orthorhombic Pb₂BaF₆ [Immm]; r2SCAN; average electron effective mass 0.80 mₑ
B5N3PAs [Imm2]; SG4 (remark: without LO-TO splitting); highest optical phonon frequency at Γ 1010 1/cm
hexagonal ordered GaTe₀.₅S₀.₅ [P6₃mc], +2.4% biaxial strain in the (0001) plane; DSH; calculated lowest direct bandgap 1.720 eV
GaAl6P4As3 [R3m], +2% biaxial strain in the (11-20) plane, other dimensions held; PBEsol; strain energy per atom 9.916 meV atom⁻¹; average in-plane normal stress (+ tensile, − compressive) 3.563 GPa